According to r²SCAN on r²SCAN+rVV10 geometries, an F atom (bonded to Hf of the surface; accepting an H bond from O) of reacted F2 (split into 2 × F (on Hf)) on hydroxylated m-HfO2(001) slab with 7.6 bridge-bonded OH per nm² of surface (0.95 nm⁻² coverage) (remark: other products may be lower) has a ground-state partial charge on F from Bader analysis of -0.75 e, an atoms-in-molecules (AIM) charge on F with the core vacancy present and its charge counted of 0.01 e and an adsorbate's uptake of Bader electrons in response to core ionisation (overstates the charge transfer) of 0.23.